Computed values

## inverse spinel O4SnZn2 (Imma)
PBEsol results
theoretical lowest direct bandgap: 0.920 eV

## Be4S3O (P-43m)
HSE06 results
theoretical lowest direct bandgap: 3.522 eV